DFT results

Compound & Symmetry & Case & Method & Remark & Result \\
\hline
CdSiN2 & Pna21 & C on N's site & r²SCAN, against HSE06's band edges & - & defect donor level below the conduction band edge 2.34 eV; acceptor transition level of the dopant relative to the valence-band maximum 1.43 eV; depth of the deepest CTL from the closest band edge 1.38 eV \\
Nd₃BeAlS₇ & P6₃, hexagonal & P on the S site & r²SCAN, against HSE06's band edges & 4f levels left out & defect donor level below the conduction band edge 2.10 eV; acceptor transition level of the dopant relative to the valence-band maximum 0.86 eV; depth of the deepest CTL from the closest band edge 0.86 eV \\
CaSnTe₂ & R3̄m, rhombohedral & H interstitial & r²SCAN+rVV10, against HSE06's band edges & - & defect donor level below the conduction band edge 1.21 eV; acceptor level above the VBM 0.30 eV; depth of the deepest CTL from the closest band edge 0.30 eV; defect formation energy of interstitial hydrogen in the +1 charge state for EF at the top of the valence band 1.71 eV \\
Lu6WO12 & R-3 & interstitial Li & r²SCAN, against HSE06's band edges & - & defect donor level below the conduction band edge 0.95 eV; depth of the deepest CTL from the closest band edge 0.95 eV \\